First-principles data

According to r²SCAN+D3(BJ)-ATM, SiGe5N8 (Cc) has a volume per atom of 12.0 Å^3/atom.
According to DFT (PBEsol), Zr3B4 (Immm) (on the lattice of Ti3B4) has a DOS within ~0.2 eV of E$_F$ of 0.402 states/eV per atom.
At the DFT (PBEsol) level, the cobalt indium oxide CoInO$_4$ (P2$_1$/c, no. 14) (in the unit cell of IrInO$_4$) (remark: without LO-TO splitting) shows a highest-frequency Γ mode without LO–TO splitting of 591 cm⁻¹.
At the r2SCAN meta-GGA level, the mercury cadmium selenide HgCd$_4$Se$_5$ (R3m, no. 160) shows a crystal density of 5.987 g/cm^3, a mean nearest-neighbour (NN) spacing of 2.658 Å, a unit-cell edge length a of 4.346 Å, a c of 53.16 Å and an average distance from the Hg site to its 4 nearest neighbors of 2.672 Å.
According to r2SCAN meta-GGA, the lead cadmium sulfide Pb$_2$CdS$_3$ (Cmcm, no. 63) has a m$_e$* of 0.50 m_e.
According to GAM, the zinc hafnium nitride ZnHfN$_2$ (R$\bar{3}$m, no. 166) has a harmonic average of the effective mass of holes over crystal directions of 0.633 m_e, an elastic tensor component C$_{11}$ of 390.1 GPa, an elastic tensor component C$_{12}$ of 110.1 GPa, an elastic tensor component C$_{13}$ of 72.94 GPa and an elastic tensor component C$_{33}$ of 290.1 GPa.
According to r2SCAN meta-GGA, intermetallic Al$_2$PtPd (P4/mmm, no. 123) has a crystal density of 10.31 g/cm^3, a mean nearest-neighbour (NN) spacing of 2.649 Å, a unit-cell edge length a of 3.071 Å, a c of 6.070 Å and an average distance from the Al site to its 12 nearest neighbors of 2.784 Å.
According to rVV10, Y$_2$In$_2$Se$_3$S$_3$ (Cm, no. 8) has a m$_e$* of 0.20 m_e.
According to DFT (PBEsol), the cerium indium nitride Ce$_3$InN (Pm$\bar{3}$m, no. 221) has a theoretical E$_g$ of 0.00 eV.
According to rVV10, CoSiSO2 (Pmc21) (at 4 GPa) has a magnetic moment of 0.20 Bohr magnetons per atom.
At the PBEsol+D3(BJ) level, HgCd$_3$S$_3$Se (R3m, no. 160) (remark: doubtful: the gap is so narrow that the bands may be inverted) shows a m$_e$* of 0.04 m_e.
At the r²SCAN+D3(BJ) level, YHgO6I (P312) shows a theoretical lowest direct bandgap of 2.295 eV.
At the r²SCAN+D3(BJ)-ATM level, the potassium lithium tin telluride K$_2$Li$_2$SnTe$_4$ (C222, no. 21) (remark: without LO-TO splitting) shows a highest-frequency Γ mode without LO–TO splitting of 342 cm⁻¹.
At the HSE06+D3 level, Bi$_4$Sb$_2$S$_3$ (P$\bar{3}$m1, no. 164) (+1.5% equibiaxial strain in (0001)) shows a lowest optical-branch frequency at the BZ center (negative for an imaginary mode) of -73.49 cm⁻¹.
At the WC level, intermetallic VNi$_3$ (I4/mmm, no. 139) (in the unit cell of TaNi$_3$) shows a Fermi velocity averaged over the Fermi surface of 2.450 10⁵ m/s and a highest spin moment of any atom of 0.000 μB.
At the DFT (PBEsol) level, Ga$_2$CS (I$\bar{4}$2d, no. 122) (-2.4% equibiaxial strain in (100)) shows a static dielectric constant κ of 12.7.